Compound; System; Method; Remark; Reaction energy with each species adsorbed separately [eV]
the reaction CO2* → CO* + O* on Ru(10-15) precovered with 8.9 O per nm²; 1.35 nm² cell; r2SCAN+rVV10//rev-vdW-DF2; "not checked against measurements; the layer rearranges into a higher form than its reference, and a lower one may exist; the search may have missed a lower arrangement of the layer"; 0.13